Simulation summary

- defect stannite ZnIn2Se4 in I-42m: DFT-LDA (remark: doubtful: it includes the strain energy of another functional's geometry) formation energy -0.5 eV per atom
- MoPtNi2 in No. 139: r2SCAN meta-GGA formation energy -0.1 eV per atom